Simulation summary

With hybrid DFT (HSE06), we obtain for the (100) surface of Ga₃NP₂ (I4̄m2) (film 7.3 angstroms in thickness) an absorptance of the freestanding film at 589 nm of 1.063 % and an absorptance of the freestanding film at 193 nm of 22.36 %.
With HSEsol, we obtain for the (001) surface of pyrite-type N₂Si (film 6.7 angstroms in thickness) an absorptance of the freestanding film at 589 nm of 0.000 % and an absorptance of the freestanding film at 193 nm of 3.771 %.
Calculations on an atomically thin sheet of INbO₂ (Pnma) (1-layer) with r2SCAN+D3(BJ) yield an absorptance of the freestanding film at 589 nm of 1.838 % and an absorptance of the freestanding film at 193 nm of 17.89 %.
Calculations on an atomically thin sheet of BSe (R3̄m) (4-layer-thick film) with rev-vdW-DF2 yield an absorptance of the freestanding film at 589 nm of 0.000 % and an absorptance of the freestanding film at 193 nm of 46.37 %.
With hybrid DFT (HSE06), we obtain for an atomically thin sheet of H₃HgP (P2₁/m) (3-layer-thick film) an absorptance of the freestanding film at 589 nm of 0.000 % and an absorptance of the freestanding film at 193 nm of 12.52 %.